{"compound": "AgScGeS4", "space_group": "I-4", "system": "on the lattice of AgAlGeS4", "method": "HSE06", "lowest optical phonon at the zone centre (negative if imaginary) [cm⁻¹]": 45.12}
{"compound": "cubic Au1 Bi1 In1", "space_group": "F-43m", "method": "PBEsol", "lowest optical phonon at the zone centre (negative if imaginary) [cm⁻¹]": 86.13}
{"compound": "monoclinic ordered Sn0.875Ge0.125AsSe", "space_group": "P2", "system": "at 4 gigapascals", "method": "r2SCAN+D3(BJ)", "lowest optical phonon at the zone centre (negative if imaginary) [cm⁻¹]": 27.75}
{"compound": "monoclinic As2 Pd1", "space_group": "C2/c", "method": "r²SCAN", "lowest optical phonon at the zone centre (negative if imaginary) [cm⁻¹]": 81.27, "mean lattice thermal conductivity at 300 K [W/(m K)]": 21.51, "mean lattice thermal conductivity at 300 K with a single isotope of each element [W/(m K)]": 21.99}
{"compound": "orthorhombic Cs3 Po2 Se2 Ta1", "space_group": "Fmm2", "method": "PBEsol", "lowest optical phonon at the zone centre (negative if imaginary) [cm⁻¹]": 26.07, "mean electronic relative permittivity": 4.603, "long-wavelength refractive index (mean over directions)": 2.146}
{"compound": "corundum-type In2S3", "system": "under biaxial strain of +0.5% in the (10-10) plane", "method": "PBEsol", "lowest optical phonon at the zone centre (negative if imaginary) [cm⁻¹]": 61.65}
{"compound": "orthorhombic Co2 Nb1 Zr2", "space_group": "Immm", "method": "PET-OMat-S (machine-learned potential)", "lowest optical phonon at the zone centre (negative if imaginary) [cm⁻¹]": 98.21}
{"compound": "tetragonal Ga1 Ir2 Mo1", "space_group": "P4/mmm", "method": "PBEsol", "lowest optical phonon at the zone centre (negative if imaginary) [cm⁻¹]": 100.8, "resistivity from phonons at 300 K (in the basal plane) [μΩ cm]": 12.09, "resistivity from phonons at 300 K (along c) [μΩ cm]": 9.892, "electron-phonon coupling constant λ": 0.489, "electrons' mean free path at 300 K [nm]": 12.56}